DFT results

According to ωB97M-V//ωB97X-D3(BJ), the Ir(OH)⁻ + Cl dissociation channel of electron attachment to an isolated IrCl(OH) molecule (remark: not checked against measurements; a ground state's spin is unsure) has a thermochemical onset at 0 K of 2.86 eV.
According to r²SCAN+rVV10, a C atom (bonded to 3 H and N; one of 6 alike) of intact adsorbed Al(NMe2)3 on bare (100)-oriented silicon surface with asymmetric dimers in a primitive (2×2) pattern (adsorption density 0.85 nm⁻²) has a length of the shortest carbon–hydrogen bond of 1.09 angstrom, a d_max(C–H) of 1.10 angstrom, a d_C-N of 1.48 angstrom and a height h above the top non-H atom of the adsorbate-free slab of 2.0 angstrom.
At the transition-state theory on ωB97M-V//r²SCAN+rVV10 level, hexanethiol adsorbed on methylated a-SiO2 (SiOCH model) with 2.8 Si-CH3 and 1.4 OH per nm² (in-plane cell area 1.45 nm²) (remark: not checked against measurements; one patch of a glass that a learned potential made; the slab may have a lower form) shows an activation energy for molecular desorption from the Arrhenius equation at 250 °C of 0.81 eV, a log10 k_des (k_des in s⁻¹) for desorption of the intact molecule at 150 °C of 8.1, a log10 k_des (k_des in s⁻¹) for desorption of the intact molecule at 250 °C of 9.9, a log10 k_des (k_des in s⁻¹) for desorption of the intact molecule at 350 °C of 11.2 and a log10 k_des (k_des in s⁻¹) for desorption of the intact molecule at 450 °C of 12.0.
At the DFT (r2SCAN) level, TaNi2TeSe [Pnma, No. 62] (r²SCAN geometry, b < a < c setting) (remark: without dispersion, so weakly bound layers or chains may lie too far apart) shows a G/A (ballistic) across (001) of 0.0528 ×10¹⁵ S/m², a G/A (ballistic) across (100) of 0.470 ×10¹⁵ S/m², a G/A (ballistic) across (010) of 0.402 ×10¹⁵ S/m², a G/A (ballistic) across (110) of 0.416 ×10¹⁵ S/m², a G/A (ballistic) across (101) of 0.441 ×10¹⁵ S/m² and a G/A (ballistic) across (011) of 0.394 ×10¹⁵ S/m².
According to DFT-PBEsol, a lone Mo atom adsorbed on Cu(110) with both in-plane lattice constants expanded by 3% (remark: the same calculation in r2SCAN+rVV10 missed its lab check on metal adatoms; the adatom is metastable, as it's lower once it enters or rearranges the surface) has an adsorption energy relative to the free atom (negative = bound) of -3.739 eV.
According to harmonic transition-state theory on RPBE//rev-vdW-DF2, Al(CH3CH(CH2)CH3)2(Me-amd)* → Al(CH3CH(CH2)CH3)2* + Me-amd* on the Al/Rh-terminated RhAl(110) surface (Me-amd: N,N'-dimethylacetamidinate) has a log10 of the backward rate constant in site⁻¹ s⁻¹ at 300 °C and unit coverages of 6.2 and a log10 γ at 300 °C, γ = reaction probability per gas-surface collision of -14.7.
At the B2GP-PLYP-D3(BJ)//ωB97X-D3(BJ) level, the reaction CH3CHF2(g) + e⁻ → CHF2⁺(g) + CH3⁻(g) + e⁻ (parent molecule: 1,1-difluoroethane) (remark: not checked against measurements) shows a thermochemical onset at 0 K of 12.76 eV.
At the CCSD(T)//ωB97X-D3(BJ) level, the gas-phase dissociative electron attachment e⁻ + InMe2(NHMe) → InMe2 + NHMe⁻ (remark: not checked against measurements) shows a thermochemical onset at 0 K of 2.58 eV.
According to r²SCAN+rVV10, the reaction Si-H + H2O → Si-OH + H2 of one molecule with one Si-H bond in amorphous SiN:H containing 20 at.% hydrogen (modeled as Si44N62H26) (at one 1.48 Å bond picked for a low product, with the attacked Si bonded to 1 H and 3 N, and the leaving H to 1 Si, in the product) (remark: the glass is a bond-switching model) has a Si···O separation of the attacked centre and the guest molecule's O of 1.63 angstrom.
According to rev-vdW-DF2//r²SCAN+rVV10, the reaction N(surface) + 3 HF(g) → 3 F(surface) + NH3(g) on rearranged form of amorphous Si3N4 with F and NH, after replacing 0.9 N per nm² by 3 F each (1.16 nm² slab cell) (remark: not checked against measurements; its edge-sharing tetrahedra may be unusually reactive; one patch of a glass that a learned potential made) has a coverage-averaged reaction energy, 0 → this coverage of -4.29 eV.
According to transition-state theory on rev-vdW-DF2//r²SCAN+rVV10, the reaction O-H* + AlMe2(OiPr) → O-AlMe(OiPr)* + CH4 (first ligand exchange) on hexagonal La2O3(0001) hydroxylated to 10.0 OH/nm² (in-plane supercell area 1.20 nm²) (remark: r2SCAN+rVV10 missed its lab check on barriers; a higher saddle may lie on the way) has a log₁₀ of the first-order rate constant for reaction from the adsorbed state, in s⁻¹, at 100 °C of 2.4, a log₁₀ of the first-order rate constant for reaction from the adsorbed state, in s⁻¹, at 200 °C of 4.5, a log₁₀ of the first-order rate constant for reaction from the adsorbed state, in s⁻¹, at 300 °C of 5.9 and a log₁₀ of the first-order rate constant for reaction from the adsorbed state, in s⁻¹, at 400 °C of 6.8.
At the DFT (r2SCAN) level, wurtzite Al0.67Sc0.33N with 4.17% Be on the cation sublattice and 4.17% O on the anion sublattice (0 GPa, Al30Sc16Be2N46O2 quasirandom supercell, single configuration) (remark: not checked against measurements) shows a cell parameter a of 3.265 angstrom and a cell parameter c of 4.984 angstrom.
At the r²SCAN+rVV10 level, a shorted capacitor of tetragonal (P4mm) PbTiO3 (001) between Pt(001) electrodes (9 cation planes thick, ending in TiO2, fcc Pt strained to fit the film, abrupt single-domain model, planes counted from the interface that the polarization points away from) (remark: not checked against measurements) shows a polar cation–anion offset (out of plane, cation plane no. 7) of 0.27 angstrom, a polar cation–anion offset (out of plane, cation plane no. 8) of 0.31 angstrom and a polar cation–anion offset (out of plane, cation plane no. 9) of 0.33 angstrom.
At the r²SCAN+rVV10 level, an unsupported (100) nanosheet comprising 6 cationic layers of c-ZrO2 (Fm-3m) (bare surfaces, constrained to its original symmetry) (remark: this method missed its lab check; keeps its phase only while its symmetry is held) shows a deviation of the cation interplanar spacing d_1,2 from its bulk value (planes indexed from the surface, averaged over the two film surfaces) of -2.8 %, a deviation of the cation interplanar spacing d_2,3 from its bulk value (planes indexed from the surface, averaged over the two film surfaces) of 1.0 % and a deviation of the cation interplanar spacing d_3,4 from its bulk value (planes indexed from the surface, averaged over the two film surfaces) of -0.3 %.
At the optB88-vdW//rev-vdW-DF2 level, the surface reaction C5H5* → cyclo[CCHCHCHCH]* + H* on NbSi2(10-12) (Si termination) (remark: the same calculation in rev-vdW-DF2 missed its lab check) shows an activation barrier relative to the adsorbed reactant of 0.99 eV.
According to B2GP-PLYP-D3(BJ)//ωB97X-D3(BJ), the gas-phase dissociative electron attachment e⁻ + Mg(NH2)(OtBu) → Mg(OtBu)⁻ + NH2 (remark: not checked against measurements) has a thermochemical onset at 0 K of 2.34 eV.
At the r²SCAN+rVV10 level, H-terminated Ge(111) (one H per top Ge atom) with 4.8 H per nm² replaced by I (1.25 nm² slab cell) (remark: from a provisional projection) shows a pre-modification mean ICOHP of the Ge-Ge back bonds that survive, at surface Ge that becomes bonded to 1 added I of -5.29 eV and an ICOHP_avg,after of retained Ge–Ge back bonds for surface Ge coordinated by 1 added I of -5.24 eV.
At the DFT-PBEsol level, fluorine diffusing along a symmetric Σ3 (111)[1-10] tilt grain boundary in BCC tungsten (remark: the same calculation in r2SCAN missed its lab check) shows a sum of migration energy along [1-10] and any defect formation energy of 0.66 eV, a sum of migration energy along [11-2] and any defect formation energy of 0.66 eV, an activation energy difference relative to bulk diffusion, along the easiest direction of -0.38 eV and a ΔQ + E_seg for the direction of lowest activation energy, with ΔQ = Q_gb − Q_bulk of -3.17 eV.
At the DFT (r2SCAN) level, an In atom (bonded to 4 O; to 5 O without the defect; 3.25 Å from the defect) at an O vacancy (charge +2; the missing O was bonded to 2 In and 1 Ga; nearest metals In at 2.2 Å, Ga at 2.3 Å, Zn at 2.8 Å and In at 3.3 Å) in amorphous InGaZnO4 of low density (4.75 g/cm³) (remark: not checked against measurements; a learned potential made the glass; includes a lasting rearrangement of the glass; without the cell's charged background, about 0.2 eV higher per unit of positive charge; with the core hole its sign may differ) shows an In 1s binding energy shift without final-state effects, relative to the In average in the defect-free film of 0.51 eV and an In 1s binding energy shift in the initial-state approximation, relative to the same atom without the defect of 0.25 eV.
According to DD-RSH-CAM, a W dopant on a Nb site in rhombohedral LiNbO3 [R3c, No. 161] (remark: spin-orbit coupling matters here, and is left out; less sure for a partly filled d or f shell; a charge may not be stable) has a (0/+) level relative to the valence band maximum of 4.91 eV, a (0/+) level's depth below the conduction band minimum of 1.39 eV, a (-/0) level relative to the valence band maximum of 5.10 eV and a (-/0) level's depth below the conduction band minimum of 1.19 eV.
According to r²SCAN+rVV10//rev-vdW-DF2, MoO2I2 adsorbed on the Mo(110) surface (remark: the same calculation in rev-vdW-DF2 missed its lab check) has an adsorption energy (negative values indicate binding) of -7.00 eV and a formation energy (reference phases: Mo(s), HI(g), H2O(g), H2(g)) of -7.41 eV.
At the PBEsol ΔSCF on HSE06 geometries level, an Al atom (bonded to 6 O at 1.84 to 1.99 Å; at the interface) in a stack of amorphous HfO2 on amorphous Al2O3 (remark: atoms' shifts narrowly missed their lab check; one small model of the interface; the frozen core made Al's shifts 12% off in test molecules) shows an Al 2p core-level shift with respect to the mean binding energy in the a-Al2O3 interior of -0.47 eV, an Al 2p binding-energy shift in the initial-state approximation, referenced to the mean line inside the amorphous Al2O3 layer of -0.14 eV and a final-state term of ΔE_B(Al 2p) relative to the mean line inside the a-Al2O3 of -0.33 eV.
At the rev-vdW-DF2 level, Mn substituting for one Ir atom 2.2 Å beneath the stepped Ir(211) surface (remark: this method missed its lab check on pure metals; its moment differs between functionals, so its structure may too) shows a substitutional formation energy referenced to a free Mn atom and solid Ir of -4.75 eV and an energy change on moving the impurity to this site from an equivalent site 4.6 Å below the surface of -0.31 eV.
According to HSE06 on r²SCAN geometries, an O atom (bonded to 1 In and 2 Ga; 2.45 Å from the defect) at interstitial H (charge -1; as H on metal; nearest metals In at 1.7 Å, Ga at 2.5 Å, Ga at 2.6 Å, Zn at 3.2 Å and Ga at 3.3 Å) in amorphous In-Ga-Zn oxide (In:Ga:Zn = 2:2:1) (remark: such values missed their lab check; a learned potential made the glass; usually not the lowest form at this charge; includes a lasting rearrangement of the glass) has a ¹⁷O quadrupole coupling constant (C_Q) of 5.98 MHz.
At the LAK level, Zr3Cu4Ge2 [P-62m, No. 189] (relaxed using the r2SCAN functional) shows a ρ₀λ product along a (constant mean free path approximation) of 32.4 ×10⁻¹⁶ Ω m², a (ρ₀λ)_c, constant mean free path of 33.1 ×10⁻¹⁶ Ω m² and a product of bulk resistivity and electron mean free path ρ_0λ (constant λ, conductivity averaged over directions) of 32.6 ×10⁻¹⁶ Ω m².
At the scalar-relativistic r²SCAN level, a pair of neutral Sc and Hf atoms in vacuum (lowest-energy state found, separate α and β spatial orbitals) shows a ⟨S²⟩ at 0.7 Å of 0.76, a ⟨S²⟩ at 0.8 Å of 3.75, a ⟨S²⟩ at 0.9 Å of 3.76, a ⟨S²⟩ at 1 Å of 0.76, a ⟨S²⟩ at 1.1 Å of 3.76 and a ⟨S²⟩ at 1.2 Å of 3.76.
According to ωB97M-V/C-PCM//B3LYP-D4, the transformation of H2O plus GeF2(GeH3)2 into GeH4 plus GeF2(OH)(GeH3) under aqueous conditions (in pure water, 1 M undissociated molecules, continuum solvation only) (remark: checked against only a few measurements) has a reaction free energy at 25 °C of -26.5 kJ/mol.
According to harmonic transition-state theory on rev-vdW-DF2, the reaction SiN(CH3)2* → N(CH3)2* + Si* on Si-terminated ZrSi2(021) (axes c < a < b) (remark: this method missed its lab check on barriers) has a log10 of the forward rate coefficient in s⁻¹ at 200 °C of 1.9, a log10 of the forward rate coefficient in s⁻¹ at 300 °C of 3.6, a log10 of the forward rate coefficient in s⁻¹ at 400 °C of 4.7 and a log10 of the backward rate constant in site⁻¹ s⁻¹ at 300 °C and unit coverages of 1.6.
According to a collision-limit estimate on ωB97M-V//PBE0-D3(BJ), the gas-phase reaction BiMe2(SiMe3) → BiMe2 + SiMe3 (remark: not checked against measurements) has a log10 of an upper bound on the high-pressure rate constant in s⁻¹ at 200 °C of -6.6, a log10 of an upper bound on the high-pressure rate constant in s⁻¹ at 300 °C of -2.2 and a log10 of an upper bound on the high-pressure rate constant in s⁻¹ at 400 °C of 0.9.
According to LAK on r²SCAN geometries, an O vacancy (charge +1; the missing O was bonded to 1 In and 2 Ga; nearest metals In at 1.5 Å, Ga at 1.8 Å, Ga at 3.5 Å, Ga at 3.5 Å and In at 3.5 Å) in amorphous In-Ga mixed oxide with a molar In-to-Ga ratio of 1:1 (remark: not checked against measurements; a learned potential made the glass; this form is never the stable one in HSE06) has a standard deviation σ of the entire In, Ga and H hyperfine pattern in ESR of 241.0 mT, a standard deviation of the full EPR spectrum due to In, Ga and H hyperfine splittings excluding the largest-contributing nucleus of 22.1 mT and a participation ratio (PR) of the spin density as a fraction of a roughly 180-atom cell of 0.045.
At the ωB97M-V//ωB97X-D3(BJ) level, the pre-reactive complex of the abstraction NbCl5 + SiCl3 → NbCl4 + SiCl4 in the gas phase (calculated as a doublet) (remark: not checked against measurements) shows a ΔH(298 K) relative to separated reactants of -17.0 kJ/mol.
According to r²SCAN+rVV10, the reaction Si-N + NH3 → Si-NH2 + H-N of one molecule with one Si-N bond in amorphous SiBCN containing 8 atomic percent hydrogen (modeled as Si28B24N54C8H10) (for one representative 1.75 Å Si–N bond, attacked Si coordinated by 4 N, leaving N by 3 Si, at 99° and 125° to the breaking bond) (remark: the glass is a bond-switching model; this glass's gap and easiest reactions may be those of defects; the attacked bond doesn't fully break; the search may have missed a lower form) has a ZPVE contribution to the reaction energy ΔE_r (w.r.t. the gas-phase reactant and guest-free glass) of 0.12 eV.